| crystal | symmetry | theory | magnetic moment per atom [μ_B/atom] |
|---|---|---|---|
| F7K2Mn2Rb | I4/mmm, No. 139 | r2SCAN+U | 0.00 |
| Na2Np3RbS8 | Cm, No. 8 | r2SCAN+rVV10 | 0.57 |
| C6H18Mn2O16 | P-1, No. 2 | r2SCAN+U+rVV10 | 0.12 |
| AlGdNi | P-62m, No. 189 | r2SCAN | 2.45 |
| O16P5V2 | P2/c, No. 13 | r2SCAN+U | 0.13 |
| Mn3Zn | P4/mmm | r2SCAN | 0.94 |
| CePa2Rb2Te6 | C2/m, No. 12 | r2SCAN+rVV10 | 0.36 |
| InIrMg2O6 | R3, No. 146 | r2SCAN | 0.00 |
| B4CrTa | Immm, No. 71 | r2SCAN | 0.00 |
| LaO6PuRb2 | Fm-3m, No. 225 | r2SCAN | 0.00 |
| Ba14MgSr | Amm2, No. 38 | r2SCAN | 0.01 |
| YFePt6 | P4/mmm | r2SCAN | 0.64 |
| Sc2Se6Tl2U | C2/m, No. 12 | r2SCAN+rVV10 | 0.18 |
| O13Sr5Ti5 | P-1, No. 2 | r2SCAN+U | 0.00 |
| Mg2Co3P | R-3m | r2SCAN | 0.37 |
| La3ZnIn | Cmcm | r2SCAN | 0.26 |
| CaBi2ScO6 | R3 | r2SCAN | 0.10 |
| KSe4SnV | Pm, No. 6 | r2SCAN+rVV10 | 0.00 |
| CoCrV4 | P4/mmm, No. 123 | r2SCAN | 0.11 |
| BaCu4F12 | Im-3m | r2SCAN | 0.00 |
| Cu3F8Sn | C222, No. 21 | r2SCAN | 0.08 |
| Ba3GaO9Pu2 | P3, No. 143 | r2SCAN+U | 0.47 |
| Mn6Mo2P3 | Pmmn, No. 59 | r2SCAN | 0.00 |
| Cs2Rb2RuO4 | C2/m | r2SCAN | 0.00 |